Calculated properties

Compound, Space group, Case, Method, Remark, me* [m0], measured
CO2-III, Cmce, at 6 GPa, r2SCAN+D3(BJ), -, 1.17, -
YbIn2O4, "C2/m, no. 12", +1.5% shear deformation between [0001] and [1-100], PBEsol, doubtful: it relaxed to a cell whose proportions differ from the given one's by over 8%, 0.20, -
C10H12N2, "P21/c, no. 14", P = 2 GPa, PBEsol+D3(BJ), -, 1.26, -
ordered Zn0.5Cd0.5Te, "P-4m2, no. 115", -, PBEsol, -, 0.07, -
21R-SiC, -, -, r²SCAN, -, 0.49, "SiC (α, P63mc): electron mass = 0.6 m_e (averaged effective mass)"
Se3Te2, "Cc, no. 9", -, rev-vdW-DF2, -, 0.35, -
BaMg2GaO4F, "I4/mcm, no. 140", -, r²SCAN, -, 0.36, -
InScN2, P-3m1, -, rev-vdW-DF2, -, 0.16, -
TiSnPt2S8, "C2/m, no. 12", "[001] axis strained by +1.6%, remaining dimensions unchanged", r²SCAN, -, 0.41, -
Cu4Zn2SiGeS8, "C2, no. 5", uniaxial strain ε = +1% along [010], PBEsol, -, 0.19, -
Ca3Mg2Cu2As4, "P-3m1, no. 164", -, r²SCAN, -, 0.43, -
AsNS2Cl6, "Immm, no. 71", at the lattice parameters of SbNS2Cl6, HSE06+D3, -, 0.84, -